Calculated properties

Compound & Space group & Case & Functional & Remark & Result \\
\hline
amorphous Ga-Zn-O with Ga:Zn = 1:2 & - & O atom (bonded to 3 Zn; 3.10 Å from the defect) at an O vacancy (charge 0; the missing O was bonded to 1 Ga and 3 Zn; nearest metals Zn at 1.4 Å, Zn at 1.8 Å, Zn at 1.8 Å, Ga at 3.2 Å and Zn at 3.2 Å) & r2SCAN & such values missed their lab check; a learned potential made the glass; includes a lasting rearrangement of the glass & quadrupole coupling C_Q of ¹⁷O 4.82 MHz; field-gradient asymmetry η 0.25 \\
Ge(100)-(2×1), with one H on each dimer atom & - & reaction Ge-H* + GaMe3 → Ge-Me* + GaHMe2 (ligand's swap with surface hydrogen), 1.28 nm² cell & transition-state theory on r²SCAN+rVV10 & not checked against measurements & log10 of the rate of crossing the barrier in s⁻¹ (from the gas at 1 Torr, per free site, 100 °C) -10.2; log10 of the rate of crossing the barrier in s⁻¹ (from the gas at 1 Torr, per free site, 200 °C) -8.2; log10 of the rate of crossing the barrier in s⁻¹ (from the gas at 1 Torr, per free site, 300 °C) -6.9; log10 of the rate of crossing the barrier in s⁻¹ (from the gas at 1 Torr, per free site, 400 °C) -6.0; log10 of the rate constant of crossing the barrier in s⁻¹ (from the adsorbed state, 100 °C) -3.8; log10 of the rate constant of crossing the barrier in s⁻¹ (from the adsorbed state, 200 °C) -0.5 \\
single Co adatom at a type-A step edge (square microfacet) of Rh(111) & - & - & transition-state theory on PBEsol & the same calculation in r2SCAN+rVV10 missed its lab check on barriers & rate per path of hopping on the terrace (25 °C) 4.3e+08 s⁻¹; rate per path of hopping on the terrace (100 °C) 2.6e+09 s⁻¹; rate per path of hopping on the terrace (250 °C) 2e+10 s⁻¹; rate per path of hopping on the terrace (400 °C) 6.2e+10 s⁻¹ \\
alpha-quartz silica & #154 & complex of a carbon dopant on a silicon site and lithium in an interstitial position, q = 0, S = 1/2, approximately C1 symmetry & r²SCAN on HSE06 geometries & - & net spin on all the C atoms 0.68 electrons; net spin on all the Li atoms 0.01 electrons; net spin on all the O atoms 0.29 electrons; net spin on all the Si atoms 0.02 electrons \\
reaction Al(C2H5)(dmap)* → Al(dmap)* + C2H5* on Al/Cu-terminated θ-CuAl2(101) & - & dmap: 1-dimethylamino-2-propoxide & harmonic transition-state theory on RPBE//rev-vdW-DF2 & - & log10 of the forward rate constant in s⁻¹ (200 °C) 0.5; log10 of the forward rate constant in s⁻¹ (300 °C) 2.5; log10 of the forward rate constant in s⁻¹ (400 °C) 3.9; log10 of the backward rate constant in s⁻¹ (300 °C, per site at unit coverages) 2.9 \\
HfZrO4 & Pc & F on O's site next to Ga on Hf's site, polar orthorhombic phase, Hf and Zr in alternate (001) planes, charge -1, spin 1/2, on the O site with 2 Hf and 1 Zr at a mean 2.11 Å, about C1 symmetry, nucleus: O with 1 Ga at 1.98 Å, 2 Zr at 2.15 to 2.21 Å and 1 Hf at 2.21 Å, 1.98 Å from the atom with the most spin & r²SCAN on HSE06 geometries & this charge is never the stable one & quadrupole coupling eQVzz/h of ¹⁷O 1.35 MHz; net spin on the atom (in its Voronoi cell) 0.054 electrons \\
α-alumina & #167 & platinum in an interstitial position, charge +1, spin 1/2, about C1 symmetry, nucleus: Al with 6 O at 1.84 to 2.01 Å, 4.0 Å from the atom with the most spin & HSE06 & the isotropic part lacks core polarization & isotropic ²⁷Al hyperfine coupling a 12.5 MHz; axial ²⁷Al hyperfine coupling b (A∥ = a + 2b) 1.39 MHz \\
beta-gallium oxide & - & complex of a lithium dopant on a gallium site and the oxygen vacancy, charge -1, spin 1/2, on the O site with 3 Ga at a mean 1.91 Å and the Ga site with 6 O at a mean 2.00 Å, about C1 symmetry, nucleus: O with 3 Ga at 1.85 to 1.94 Å, 1.85 Å from the atom with the most spin & HSE06 & this charge is never the stable one & principal ¹⁷O hyperfine value (smallest in size) -35.6 MHz; principal ¹⁷O hyperfine value (middle in size) -36.2 MHz; principal ¹⁷O hyperfine value (largest in size) -66.0 MHz; core-polarization part of the isotropic ¹⁷O hyperfine coupling 7.42 MHz \\
Ta(CH3O)5 on N-terminated ε-TaN(10-11) & - & - & rev-vdW-DF2 & this method missed its lab check; some starts fell apart, so it may be short-lived & adsorption energy (negative if bound) -4.59 eV; formation energy (against Ta(s), CH4(g), H2O(g) and H2(g)) -2.58 eV \\
Si(100)-(2×1), with one Br on each dimer atom & - & one impact of a neutral 25 eV Xe atom, incident along the normal, aimed at a point 0.1 Å from the highest Si atom, on a line that passes 0.77 Å from Br 2.1 Å above the top and 0.10 Å from Si at the top, slab at 0 K, at the moment of the greatest force on the projectile & r²SCAN+rVV10 on r²SCAN geometries & not checked against measurements; one trajectory, not a mean & potential energy (relative to the slab at rest and the projectile far away) 9.67 eV \\
amorphous InGaZnO4 of low density (5.53 g/cm³) & - & O atom (bonded to 1 Ga and 2 Zn; 2.27 Å from the defect) at an O vacancy with one H 4.3 Å away (charge +1; as H on metal; the missing O was bonded to 3 Ga and 1 Zn; the metals nearest to the vacant site are Ga at 2.1 Å, Zn at 2.2 Å, Ga at 2.4 Å, Ga at 2.5 Å and Ga at 3.1 Å) & r2SCAN & such values missed their lab check; a learned potential made the glass; the structure isn't a minimum in HSE06 & quadrupole coupling C_Q of ¹⁷O 4.67 MHz; field-gradient asymmetry η 0.29 \\
amorphous In-Ga-Zn oxide (In:Ga:Zn = 1:4:1) & - & O atom (bonded to 1 In, 1 Ga and 2 Zn; 3.80 Å from the defect) at an O vacancy (charge 0; the missing O was bonded to 3 Ga; nearest metals Ga at 2.2 Å, Ga at 2.3 Å, Ga at 2.3 Å, Zn at 2.8 Å and Ga at 3.1 Å) & LAK on r²SCAN geometries & such values missed their lab check; a learned potential made the glass; includes a lasting rearrangement of the glass & quadrupole coupling C_Q of ¹⁷O -3.11 MHz \\
monoclinic hafnium oxide & #14 & complex of a sulfur dopant on an oxygen site and the oxygen vacancy, O sites with 3 Hf ligands, mean bond length 2.08 Å, and 3 Hf ligands, mean bond length 2.08 Å, net spin moment 1 μB when the charge is +3 and 0 μB when it is +2, metastable geometry at charge +2 & r2SCAN & it has rearranged away from the named sites; one charge is never the lowest (negative U); such values missed their lab check & effective phonon energy (charge +3, along the +3/+2 configuration coordinate) 27 meV; relaxation energy (charge +2, from the geometry of charge +3) 1.08 eV; Huang Rhys factor (charge +2, from the geometry of charge +3) 30; effective phonon energy (charge +2, along the +3/+2 configuration coordinate) 30 meV; emission width at 0 K (electron capture at charge +3) 0.53 eV \\
gaseous AsO2I & - & name: iododioxoarsenic & binary-encounter-Bethe (BEB) theory on G0W0 levels//ωB97X-D3(BJ) & not checked against measurements & total electron-impact ionization cross section at 12 eV 0.199 Å²; total electron-impact ionization cross section at 15 eV 1.58 Å²; total electron-impact ionization cross section at 20 eV 4.10 Å²; total electron-impact ionization cross section at 30 eV 7.50 Å²; total electron-impact ionization cross section at 50 eV 10.3 Å²; total electron-impact ionization cross section at 70 eV 10.9 Å² \\
excess sulfur atom in a-WSi2 & - & in one cell, at the highest saddle of the easiest endless path, with nearby atoms Si 2.11, Si 2.12, Si 2.34, W 2.72 Å away, without zero-point energy & RPBE on rescaled r²SCAN geometries & not checked against measurements; a most stable site has a host atom moved to another place, and a lower one may have been missed; for H in metallic glasses such barriers are mostly above the measured ones; a learned potential made the glass & activation energy of diffusion 3.33 eV \\
Sn(NMe2)4 adsorbed on bare Ti(0001) & - & coverage 0.84 per nm², reacted: split into SnC2H6N (on Ti), C2H5N (on Ti), 3 × H (on Ti), C2H6N (on Ti) and C2H4N (on Ti), 3 Sn-N and 3 C-H bonds opened & r²SCAN+rVV10 & may include a change of the slab's magnetic state; the slab's magnetism is unchecked; the slab's magnetism is probably much exaggerated & shortest bond from adsorbate Sn to surface Ti 2.49 Å; shortest bond from adsorbate C to surface Ti 2.13 Å; shortest bond from adsorbate N to surface Ti 2.05 Å; shortest bond from adsorbate H to surface Ti 1.84 Å \\